Compound	Symmetry	Functional	Result
Ba5Zn3	No. 123	r2SCAN+rVV10	average net Bader charge per Ba atom 0.81 e; average net Bader charge per Zn atom -1.35 e
Sc2Co5GaSi2	P4/mbm	r2SCAN	average net Bader charge per Sc atom 1.58 e; average net Bader charge per Co atom -0.66 e; average net Bader charge per Ga atom 0.07 e; average net Bader charge per Si atom 0.03 e
CrPd5S	No. 123	r2SCAN	average net Bader charge per Cr atom 1.00 e; average net Bader charge per Pd atom -0.13 e; average net Bader charge per S atom -0.37 e
Ca3Zn8In3	No. 71	r2SCAN	average net Bader charge per Ca atom 1.38 e; average net Bader charge per Zn atom -0.40 e; average net Bader charge per In atom -0.31 e
CsK4AgP2	P63/mmc	r2SCAN+rVV10	average net Bader charge per Cs atom 0.65 e; average net Bader charge per K atom 0.73 e; average net Bader charge per Ag atom -0.32 e; average net Bader charge per P atom -1.62 e
Sr2PdIn3	P63/mmc	r2SCAN	average net Bader charge per Sr atom 1.29 e; average net Bader charge per Pd atom -1.05 e; average net Bader charge per In atom -0.51 e
Sr3Pt4Si2	No. 12	r2SCAN	average net Bader charge per Sr atom 1.41 e; average net Bader charge per Pt atom -1.54 e; average net Bader charge per Si atom 0.98 e
Sc4SnBiN	No. 63	r2SCAN	average net Bader charge per Sc atom 1.48 e; average net Bader charge per Sn atom -2.09 e; average net Bader charge per Bi atom -1.83 e; average net Bader charge per N atom -2.02 e
zeta-FeZn13	-	r2SCAN	average net Bader charge per Fe atom -0.12 e; average net Bader charge per Zn atom 0.01 e
K2Pd3S4	No. 70	r2SCAN	average net Bader charge per K atom 0.84 e; average net Bader charge per Pd atom 0.25 e; average net Bader charge per S atom -0.61 e
CaLa2Cr2Ti2O12	No. 5	r2SCAN+U	average net Bader charge per Ca atom 1.61 e; average net Bader charge per La atom 2.18 e; average net Bader charge per Cr atom 2.10 e; average net Bader charge per Ti atom 2.37 e; average net Bader charge per O atom -1.24 e
AgGaP2Se6	No. 61	r2SCAN+rVV10	average net Bader charge per Ag atom 0.34 e; average net Bader charge per Ga atom 1.05 e; average net Bader charge per P atom 0.41 e; average net Bader charge per Se atom -0.37 e
C13H6CrO5	No. 2	r2SCAN+rVV10	average net Bader charge per Cr atom 1.20 e; average net Bader charge per H atom 0.13 e; average net Bader charge per C atom 0.30 e; average net Bader charge per O atom -1.19 e
Mg5PdAu2In2	No. 127	r2SCAN	average net Bader charge per Mg atom 1.53 e; average net Bader charge per Pd atom -2.69 e; average net Bader charge per Au atom -2.04 e; average net Bader charge per In atom -0.45 e
Rb3VBr6	No. 14	r2SCAN+U+rVV10	average net Bader charge per Rb atom 0.85 e; average net Bader charge per V atom 1.67 e; average net Bader charge per Br atom -0.70 e
Cs2VSeS2	C2/m	r2SCAN+rVV10	average net Bader charge per Cs atom 0.81 e; average net Bader charge per V atom 1.47 e; average net Bader charge per Se atom -1.00 e; average net Bader charge per S atom -1.05 e
Tl2VHCl6	P21/c	r2SCAN+U+rVV10	average net Bader charge per Tl atom 0.78 e; average net Bader charge per V atom 1.77 e; average net Bader charge per H atom 0.41 e; average net Bader charge per Cl atom -0.62 e
CsNdZnTe3	No. 63	r2SCAN+rVV10	average net Bader charge per Cs atom 0.79 e; average net Bader charge per Nd atom 1.77 e; average net Bader charge per Zn atom 0.53 e; average net Bader charge per Te atom -1.03 e
Ag2RhIn	No. 123	r2SCAN	average net Bader charge per Ag atom -0.09 e; average net Bader charge per Rh atom -0.45 e; average net Bader charge per In atom 0.63 e
InSnSbSe	No. 160	r2SCAN+rVV10	average net Bader charge per In atom 0.66 e; average net Bader charge per Sn atom 0.68 e; average net Bader charge per Sb atom -0.48 e; average net Bader charge per Se atom -0.86 e
Hf2SnP	R3m	r2SCAN	average net Bader charge per Hf atom 1.45 e; average net Bader charge per Sn atom -0.98 e; average net Bader charge per P atom -1.92 e
ordered Sr0.25Ca0.75S	No. 123	r2SCAN	average net Bader charge per Sr atom 1.50 e; average net Bader charge per Ca atom 1.53 e; average net Bader charge per S atom -1.52 e
Y2SnP	R-3m	r2SCAN+rVV10	average net Bader charge per Y atom 1.70 e; average net Bader charge per Sn atom -1.44 e; average net Bader charge per P atom -1.96 e
Mg12Pd6Ga	R-3	r2SCAN	average net Bader charge per Mg atom 1.44 e; average net Bader charge per Pd atom -2.65 e; average net Bader charge per Ga atom -1.34 e
Cs2Ac2NpSe6	C2/m	r2SCAN+rVV10	average net Bader charge per Cs atom 0.80 e; average net Bader charge per Ac atom 2.00 e; average net Bader charge per Np atom 1.94 e; average net Bader charge per Se atom -1.26 e
NaSr2LaTi4O12	No. 111	r2SCAN	average net Bader charge per Na atom 0.90 e; average net Bader charge per Sr atom 1.62 e; average net Bader charge per La atom 2.18 e; average net Bader charge per Ti atom 2.34 e; average net Bader charge per O atom -1.31 e
Rb3LiCd2F9	No. 164	r2SCAN	average net Bader charge per Rb atom 0.91 e; average net Bader charge per Li atom 0.93 e; average net Bader charge per Cd atom 1.56 e; average net Bader charge per F atom -0.75 e
KAmO3	No. 221	r2SCAN	average net Bader charge per K atom 0.85 e; average net Bader charge per Am atom 2.47 e; average net Bader charge per O atom -1.11 e
C26H26BrN3O3	P1	r2SCAN+rVV10	average net Bader charge per C atom 0.22 e; average net Bader charge per H atom 0.06 e; average net Bader charge per O atom -1.20 e; average net Bader charge per N atom -1.24 e; average net Bader charge per Br atom -0.07 e
LaRh2Si2	No. 139	r2SCAN	average net Bader charge per La atom 1.56 e; average net Bader charge per Rh atom -0.96 e; average net Bader charge per Si atom 0.18 e
Hf3Pd3Al2	No. 193	r2SCAN	average net Bader charge per Hf atom 1.40 e; average net Bader charge per Pd atom -2.18 e; average net Bader charge per Al atom 1.16 e
Ag2BeSiS4	No. 82	r2SCAN	average net Bader charge per Ag atom 0.46 e; average net Bader charge per Be atom 1.68 e; average net Bader charge per Si atom 2.68 e; average net Bader charge per S atom -1.32 e